Calculated properties

r2SCAN ΔSCF on r2SCAN+rVV10 geometries predicts that an N atom (bonded to H and 2 Si, and to Si of the surface) of intact adsorbed SiMe3(NHSiMe3) on clean β-Si$_{3}$N$_{4}$(0001) surface (surface coverage 0.67 nm⁻²) (remark: not checked against measurements; the surface is metastable, as it has a lower form; at best metastable, as a reacted form is lower) has a core-level N 1s binding-energy shift relative to N bonded to H and 2 Si in gaseous SiMe3(NHSiMe3) of 2.08 eV, an initial-state part of the N 1s shift (relative to N bonded to H and 2 Si in gaseous SiMe3(NHSiMe3)) of 3.54 eV and a final-state (screening) part of the N 1s shift (relative to N bonded to H and 2 Si in gaseous SiMe3(NHSiMe3)) of -1.46 eV.
rev-vdW-DF2 predicts that the reaction Si3H8* → SiH3SiH2* + SiH3* on Si-terminated tetragonal WSi2(112) precovered with 4.0 N(CH3)2 per nm² (1.24 nm² cell) has a Si–Si separation in the transition state of the bond undergoing scission of 2.58 angstrom, a transition-state imaginary-mode wavenumber with immobile slab atoms, sign dropped of 139 cm-1, a net Bader charge of the adsorbate at the transition state of -0.05 e and a zero-point energy contribution to the forward activation barrier of 0.01 eV.
HSE06 predicts that beryllium interstitial migration in zinc blende boron nitride (path: the lowest for long-range travel, charge +2) (remark: not checked against measurements) has a lowest principal value of the migration dipole tensor, P$_{saddle}$ − ⟨P$_{ground}$⟩ with the ground state averaged over its orientations (positive when it dilates the lattice) of -4.8 eV, a middle principal value of the elastic dipole difference between the transition state and the orientational average of the ground state, positive for expansion of 5.7 eV and a maximum eigenvalue of the elastic dipole difference P$_{saddle}$ − ⟨P$_{gs}$⟩, with ⟨ ⟩ the average over orientations (positive = expansive) of 5.7 eV.
r²SCAN predicts that antimony interstitial migration in Ti$_{2}$CN [I4$_{1}$/amd] (ordered alloy) (remark: not checked against measurements) has a barrier to migration parallel to the (001) plane of 3.92 eV, an upper limit on the migration energy for diffusion in all three dimensions of 3.97 eV, a formation energy of the highest transition state for Sb migration, referenced to bulk Sb of 16.33 eV, an energy cost of the true interstitial over the most stable form, where it replaces a host atom on its site of 2.79 eV and a migration barrier for purely interstitial diffusion, without occupying a host lattice site of 1.14 eV.
r2SCAN+rVV10 gives a substrate-free ZrO$_{2}$ film with a thickness of 6 cation layers, cut parallel to the (001) plane of the polar Pca21 crystal (polar axis c, each 1 by 2 cell of 53 Å² takes up 2 OH⁻ on the positive face and as many H⁺ on the negative, and has 1 O vacancy plus mid-film doping with 1 Mg for Zr) (remark: not checked against measurements; the doped film is only metastable; sensitive to the arrangement of H; the k-mesh can miss a band edge) an ionization energy (IE) of the surface toward which the polarization points of 6.61 eV, an IP on the negative side of the polarization of 7.08 eV, an electron affinity E$_{vac}$ − E$_{C}$ on the side with positive bound polarization charge of 2.57 eV, a χ (P⁻ surface) of 3.05 eV and a calculated band-gap energy (counting any surface states) of 4.0 eV.
LAK on r2SCAN geometries gives an In atom (bonded to 6 O; 3.73 Å from the defect) at an O vacancy holding two H (charge +2; as one H on metal and a hydroxyl; the missing O was bonded to 2 In and 1 Zn; nearest metals Zn at 1.8 Å, In at 2.2 Å, In at 2.5 Å, In at 3.4 Å and In at 3.4 Å) in amorphous In-Zn oxide (In:Zn = 5:1) (remark: such values missed their lab check, which had only other elements; a learned potential made the glass; the sign means little, as η is near 1) a ¹¹⁵In C_Q of 168 MHz.
r2SCAN+rVV10 gives the reaction O-H* + B(NMe2)3 → O-B(NMe2)2* + HNMe2 (first ligand exchange) on hydroxylated α-Al$_{2}$O$_{3}$(0001) surface bearing 15.3 bridging OH per nm² (cell area 1.37 nm²) (remark: so low a frequency is only rough) a lower bound on the imaginary barrier frequency ω‡ of 172 cm-1.
transition-state theory with Eckart tunneling on CCSD(T)//ωB97X-D3(BJ) predicts that the protolytic elimination of HCl from MoCl$_{3}$I + HI to form MoCl$_{2}$I$_{2}$ in the gas phase (remark: the same calculation in ωB97M-V missed its lab check on rates; part of the path wasn't followed, so the barrier may be higher; its basis overbinds saddles with such heavy atoms, so the barrier is probably too low) has a log10 of the bimolecular rate constant in cm³/(molecule·s) at 100 °C (high-pressure limit) of -19.6, a log10 of the bimolecular rate constant in cm³/(molecule·s) at 200 °C (high-pressure limit) of -18.3, a log10 of the bimolecular rate constant in cm³/(molecule·s) at 300 °C (high-pressure limit) of -17.4 and a log10 of the bimolecular rate constant in cm³/(molecule·s) at 400 °C (high-pressure limit) of -16.8.
r²SCAN gives the recoil ejection of CuO from the surface of (111)-oriented copper with 9.1 × 10¹⁴ oxygen atoms/cm² added to its bare surface (outward kick normal to the surface on all of CuO including shared ligands, 6 Cu-Cu, 1 Cu-O, 2 O-Cu bonds to the surface, Cu 0.75 Å below the highest atom, A = 0.66 nm², T = 0 K) a mean length of the Cu-Cu bonds anchoring it to the surface, before the kick of 2.73 angstrom, a bond length d_Cu–O to the substrate before the impulse of 1.83 angstrom, a mean oxygen-copper bond length to the surface before the kick of 1.83 angstrom, a Cu-O bond length within the group before the kick of 1.81 angstrom, a net Bader charge on the group before the kick of -0.42 e and a pre-kick Bader charge of the kicked Cu of 0.62 e.
r²SCAN gives an H interstitial near the Al$_{2}$O$_{3}$/Al$_{0.25}$Ga$_{0.75}$N(0001) interface (amorphous Al$_{2}$O$_{3}$ side of interface 1, 5.1 Å in, Al$_{0.25}$Ga$_{0.75}$N Ga face (0001), bonds to 1 O when q = +1, to 2 Al when q = -1) (remark: one site in one model; one charge is only metastable; the H stays a proton, with its electrons on the stack's own atoms; the same calculation in HSE06 missed its lab check) a Fermi level position above the Al$_{0.25}$Ga$_{0.75}$N VBM where the stable charge state changes between +1 and 0 of 4.23 eV.
LAK with a full core hole on r2SCAN geometries gives an O atom (neighbours Ga at 1.83 Å (which has 4 O), In at 2.06 Å (5 O), In at 2.11 Å (5 O); 2.66 Å from the defect) at an O vacancy (charge +2; the missing O was bonded to 2 In and 1 Ga; nearest metals In at 2.3 Å, Ga at 2.6 Å, In at 2.8 Å, Zn at 3.0 Å and In at 3.8 Å) in a-In–Ga–Zn–O with cation ratio In:Ga:Zn = 4:1:1 (broadening width 1 eV, energies corrected to reproduce the experimental peak in ZnO) (remark: not checked against measurements; a learned potential made the glass) an O K-edge XAS peak cross-section (1st of 3 peaks) of 0.94 Mb, an oxygen K-edge photoabsorption cross section at peak 2 of 3 of 0.75 Mb and an O K-edge XANES intensity at the top of peak 3 of 3 (as a cross section) of 0.82 Mb.
r2SCAN+rVV10 predicts that the reaction SiH3* → SiH2* + H* (decomposition of an adsorbed fragment; the group's H moves to a surface C atom that is bonded to its site) at the two atoms of one dimer (C-SiH3 and bare C) on otherwise H-covered diamond(001)-2×1 (1.01 nm² supercell) has a R(H-C) in the transition-state geometry, new bond of 1.60 angstrom, a transition-state interatomic distance of the Si–H bond broken in the reaction of 1.66 angstrom and a lower-bound estimate of the transition structure's imaginary frequency of 1524 cm-1.
r2SCAN+rVV10 gives a substrate-free ZrO$_{2}$ film 6 cation layers thick, cut parallel to the ($\bar{1}$11) plane of the monoclinic P21/c crystal (clean, co-doped with 1 La_Zr + 1 F_O per 44 Å² cell in the outermost cation layer) (remark: this method missed its lab check) a segregation energy relative to the film center (negative if favorable) of -2.375 eV per La.
RPBE//rev-vdW-DF2 gives SiH3Cl adsorbed on Si-terminated IrSi(011) (axes b < a < c) precovered with 5.1 F per nm² (1.57 nm² cell) (remark: the same calculation in rev-vdW-DF2 missed its lab check on clean surfaces; it may split as it lands) an energy of adsorption (negative = exothermic) of 0.15 eV.
HSE06 + one-dimensional multiphonon theory gives a substitutional manganese impurity at the boron site (Mn$_\text{B}$) in cubic boron arsenide [F$\bar{4}$3m] (μ$_{tot}$(q = +1) = 3 μB, μ$_{tot}$(q = 0) = 4 μB) (remark: may be a broken-symmetry spin state; such values missed their lab check badly, and real capture can be far faster) a σ$_{p}$ (direct multiphonon, 300 K, q = 0) of 1.3e-14 cm², a σ$_{p}$ (direct multiphonon, 150 K, q = 0) of 2.3e-14 cm², a σ$_{p}$ (direct multiphonon, 450 K, q = 0) of 8.8e-15 cm², a nonradiative hole capture coefficient at room temperature, direct multiphonon emission, for a centre initially in charge state 0 of 2.2e-07 cm³/s and an E$_{a}$(σ$_{p}$) near 300 K, q = 0 before capture of -0.02 eV.
r2SCAN with HSE06 band edges predicts that Au on Al's site in YAG (Y3Al5O12) [Ia-3d] (on the 24d site with 4 O neighbours at a mean 1.77 Å) (remark: such peaks were too low in GaN) has an emission maximum assuming radiative electron capture by a center of charge 0 of 1.61 eV.
r²SCAN gives a Zn atom (bonded to 5 O; 3.20 Å from the defect) at an O vacancy with one H 2.2 Å away (charge -1; as H on metal; the missing O was bonded to 2 Ga and 1 Zn; the metals nearest to the vacant site are Ga at 1.6 Å, Zn at 1.7 Å, Ga at 2.7 Å, Zn at 3.1 Å and Zn at 3.2 Å) in amorphous In-Ga-Zn oxide (In:Ga:Zn = 1:1:2) (remark: such values missed their lab check; a learned potential made the glass; metals trap two of the electrons, and in HSE06 such forms are almost never as stable as charge +1; includes a lasting rearrangement of the glass; the sign means little, as η is near 1) a QCC C_Q for Zn-67 of -30.0 MHz and an EFG asymmetry parameter η of 0.98.
PBEsol on HSE06 geometries predicts that Pd on Ti's site in tetragonal SrTiO3 [I4/mcm] (charge -1, spin 1/2, about C1 symmetry, nucleus: Pd with 6 O at 1.99 to 2.13 Å, part of the defect and with the most spin) (remark: transition-metal guests' couplings missed their lab check; some of the distortion may be the host's own; the orbital term is left out, and may be large) has a ¹⁰⁵Pd axial hyperfine constant b (with A∥ = a + 2b) of -34.5 MHz.
HSE06 ΔSCF on r2SCAN+rVV10 geometries gives an I atom (in H2ISi; bonded to Si, and to Ti of the surface) of reacted SiH2I2 (split into H2ISi (on O and Ti) and I (on Ti)) on bare anatase-phase TiO$_{2}$ (101) substrate (surface coverage 0.86 nm⁻²) (remark: its lab check passed, but had no case like this; other products may be lower) an I 3d5/2 core-level binding energy (CLBE, from the surface's pre-adsorption vacuum level, aligned to one measured peak) of 625.67 eV.
HSE06 gives an interstitial O atom near the interface of a Si$_{4}$O$_{5}$N$_{2}$ layer on Si(001) (2.7 Å from interface 1 on the a-Si$_{4}$O$_{5}$N$_{2}$ side, q = 0: 1 N + 1 Si neighbours, q = -2: 2 Si neighbours) (remark: one site in one model) an integrated spin density in charge state -1 of 1 μB, an O–Si bond length, the shortest bond of the O atom, in charge state -1 of 1.587 angstrom, an IAO charge of the O atom, charge state -1 of -0.89 e and a Hirshfeld spin moment of the N atom carrying the most spin, charge state -1 of 0.67 μB.
HSE06 predicts that C on O's site next to La on Hf's site in HfO2 [Pca21] (charge 0, spin 1/2, on the O site with 4 Hf at a mean 2.18 Å, about C1 symmetry) (remark: the electron may be partly the host's own) has a summed spin population Σρ(C) of 0.60 electrons, a summed spin population Σρ(Hf) of 0.10 electrons, a summed spin population Σρ(La) of 0.02 electrons and a summed spin population Σρ(O) of 0.28 electrons.
PBEsol predicts that the band of the O-H stretch of OH bonded to Hf and Zr (one mode per cell) at the reacting site after the step O-HfCl3* + H2O → O-HfCl2(OH)* + HCl (earlier: HfCl4 binds at O-H and loses Cl as HCl) on hydroxylated monoclinic ZrO$_{2}$($\bar{1}$11) slab carrying 4.5 bridging OH groups per square nanometer (1.3 nm² surface cell) (remark: not checked against measurements; the product may have lower forms; rough, from few k-points) has a sum of the two in-plane components of the infrared intensity per cell of 70 km/mol.
rev-vdW-DF2 with spin-orbit coupling gives the WSi$_{2}$N$_{4}$/WSi$_{2}$N$_{4}$ bilayer at 0° twist in AbBcBbA BcCaCcB registry (compressed along the stacking direction at 2 GPa, stacking written bottom first, anions in caps) (remark: not checked against measurements) a ⟨φ⟩_top − ⟨φ⟩_bottom (layer averages of the electrostatic potential at the atoms) of 199.8 mV.
r²SCAN gives InAs (F-43m) with N on 1.56% of the As sites (2.8×10²⁰ cm⁻³) (periodic array of neutral dopants, at the undoped r2SCAN+rVV10 lattice, no spin-orbit coupling) (remark: not checked against measurements) a calculated bandgap of the undoped material of 0.134 eV.
rev-vdW-DF2 predicts that the band of the skeletal bend at C bonded to two C and three Ru (one mode per cell) at the reacting site after the step RuCp2 → C10H9Ru* + H* (RuCp2 dissociates at a C-H bond of a ring) on O/Ru(0001) at θ = 1/4 ML, hcp hollow sites, (2×2) (1.0 nm² surface cell) (remark: not checked against measurements; the product may have lower forms) has an IR intensity per cell with the field normal to the surface of 0.0 km/mol.
r2SCAN+rVV10 gives the reaction Zr-O-H* + Zr(NMe2)4 → Zr-O-Zr(NMe2)3* + HNMe2 (next cycle's ligand exchange; following O-H* + ZrCl4 → O-ZrCl3* + HCl and then O-ZrCl3* + H2O → O-ZrCl2(OH)* + HCl and then O-ZrCl2(OH)* + H2O → O-ZrCl(OH)2* + HCl and then O-ZrCl(OH)2* + H2O → O-Zr(OH)3* + HCl; the grafted Zr is bonded to one O and one OH of the surface) on α-cristobalite SiO$_{2}$(101) with a single-silanol density of 4.9 nm⁻² (cell area 1.63 nm²) (remark: not checked against measurements) a pre-reaction adsorption energy (negative = energetically favorable) of -2.16 eV, a final-state energy with the by-product desorbed, referenced to the isolated reactants of -1.64 eV, a reaction energy from separated reactants to separated products at the most favorable site found of -1.80 eV, a net energy change for adsorption plus surface reaction, starting from separated reactants and excluding product desorption of -3.03 eV and a ΔE$_{des}$ (gaseous product) of 1.39 eV.
rev-vdW-DF2 predicts that the reaction Ru(CH3C(CH)C(CH2)CH3)* → Ru* + CH3C(CH)C(CH2)CH3* on Al/Ru-terminated RuAl(110) (remark: this method puts whole depositions too far uphill) has a Δ$_{r}$E for separately adsorbed species of 0.28 eV.
harmonic transition-state theory on optB88-vdW//rev-vdW-DF2 gives the dissociation of adsorbed OOH into adsorbed O$_{2}$ and H on Pt(111) (remark: the same calculation in rev-vdW-DF2 missed its lab check on barriers) a log10(k$_{1}$/s⁻¹), forward step, T = 200 °C of 8.0, a log10(k$_{1}$/s⁻¹), forward step, T = 300 °C of 8.7, a log10(k$_{1}$/s⁻¹), forward step, T = 400 °C of 9.3 and a log10 of the site-normalized backward rate constant in s⁻¹ at unit coverages, 300 °C of 8.7.
HISS + transition-state theory with a kT/h prefactor gives a threefold-coordinated Si with a dangling bond and three Si neighbours near the interface of SiO$_{2}$ with Si$_{0.75}$Ge$_{0.25}$(001) pseudomorphically strained to Si (0.8 Å into the Si0.75Ge0.25 from interface 2, total charge 0, reaction: Si-H + NH3 → Si-NH2 + H2) (remark: one path at one site in one model; not checked against measurements) a common logarithm of the forward rate coefficient in s⁻¹, with zero-point correction, at 125 °C of 0.4, a common logarithm of the forward rate coefficient in s⁻¹, with zero-point correction, at 400 °C of 5.7, a log10 of the backward rate constant in s⁻¹, including ZPE correction, at 125 °C of 0.0 and a log10 of the backward rate constant in s⁻¹, including ZPE correction, at 400 °C of 5.5.
LAK on r2SCAN geometries gives an O atom (bonded to 1 In and 3 Zn; 3.79 Å from the defect) at an O vacancy holding one H (charge -1; as H on metal; the missing O was bonded to 2 In and 2 Zn; nearest metals Zn at 2.1 Å, In at 2.2 Å, In at 2.3 Å, Zn at 2.8 Å and Zn at 3.0 Å) in amorphous In-Zn-O with In:Zn = 1:3 (remark: such values missed their lab check; a learned potential made the glass; it may ionize in a larger cell; metals trap two of the electrons, and in HSE06 such forms are almost never as stable as charge +1; the sign means little, as η is near 1) a C_Q(¹⁷O) of -3.42 MHz.
r2SCAN+rVV10 predicts that an isolated Ti adatom on free-standing 1H-phase monolayer MoS$_{2}$ with one S vacancy in the top surface, strained biaxially by +4% (tensile) (in its adsorbed configuration, reached from the upper face) (remark: this method missed its lab check) has a signed height from the midplane of the layer, positive above of 1.78 angstrom.
r2SCAN+rVV10 gives rock salt AlN with Mg on 25% of the cation sites and Ge on 25% of the cation sites (stress-free, one quasi-random Al24Mg12Ge12N48 cell) an average QTAIM atomic charge of Al of 2.53 e, an average QTAIM atomic charge of Ge of 2.15 e, an average QTAIM atomic charge of Mg of 1.72 e and an average QTAIM atomic charge of N of -2.23 e.